With ωB97X-D3(BJ), we obtain for gaseous WI5 (name: tungsten pentaiodide) a shortest W-I distance (center to ligand) of 2.506 Å, a longest W-I distance (center to ligand) of 2.602 Å, a smallest I-W-I angle of 85 degrees and a largest I-W-I angle of 148 degrees.